Calculated properties

[r2SCAN on r2SCAN+rVV10 geometries] adsorbate-free Ru(0001), C atom (in CO; bonded to O, and to 3 Ru of the surface; one of 2 alike) of reacted Cr(CO)6 (split into C4CrO4 (on Ru) and 2 × CO (on Ru)), at a coverage of 0.99/nm² (remark: other products may be lower): ground-state Bader charge of C = 0.64 e, atoms-in-molecules (AIM) charge on C with the core vacancy present and its charge counted = -0.04 e, extra electrons in the adsorbate's Bader volumes with the core hole relative to the ground state (overestimate of charge transfer) = 1.16
[PBEsol on HSE06 geometries] α-aluminum oxide, complex of hydrogen in an interstitial position and hydrogen in an interstitial position, charge -1, spin 1/2, about C1 symmetry, nucleus: O with 4 Al at 1.86 to 1.95 Å and 1 H at 2.03 Å, 2.03 Å from the atom with the most spin (remark: this charge is never the stable one): Fermi contact hyperfine coupling a_iso of ¹⁷O = -36.6 MHz, axial component of the ¹⁷O hyperfine tensor, (A∥ − A_iso)/2 = -9.38 MHz, oxygen-17 quadrupole coupling constant (QCC) = 2.00 MHz, net unpaired spin inside the atomic Voronoi polyhedron = 0.054 electrons
[transition-state theory on ωB97M-V//r2SCAN+rVV10] hydroxyl-terminated hexagonal La2O3(0001) with a surface OH density of 10.0 nm⁻², reaction O-H* + Ta(NtBu)(NEt2)3 → O-Ta(NtBu)(NEt2)2* + HNEt2 (first ligand exchange), in-plane supercell area 1.20 nm² (remark: r2SCAN+rVV10 missed its lab check on barriers; crowded by its periodic images): log10 of the rate coefficient in s⁻¹ for crossing the barrier out of the adsorbed state at 100 °C = 7.4, log10 of the rate coefficient in s⁻¹ for crossing the barrier out of the adsorbed state at 200 °C = 8.5, log10 of the rate coefficient in s⁻¹ for crossing the barrier out of the adsorbed state at 300 °C = 9.2, log10 of the rate coefficient in s⁻¹ for crossing the barrier out of the adsorbed state at 400 °C = 9.7
[optB88-vdW//rev-vdW-DF2] scission of surface-bound HCOOH into surface-bound HCO and OH on Rh(111) predosed with Cl to 6.0 atoms/nm², slab cell with a surface area of 1.01 nm² (remark: the same calculation in rev-vdW-DF2 missed its lab check on clean surfaces' barriers; the barrier may be too high, as the path starts above the reactants' lowest state): energy barrier for the surface reaction from the adsorbed initial state = 1.10 eV, Ea of the reverse step, with the products adsorbed apart as the reference = 0.55 eV, ETS − E(gas-phase reactant) = 0.32 eV, transition-state energy relative to that on the clean surface, both referenced to the gas phase = 0.59 eV